Calculated properties

Sn6Se2Te3S in C2, monoclinic by r2SCAN meta-GGA (remark: without LO-TO splitting) => top zone-centre optical mode 191 1/cm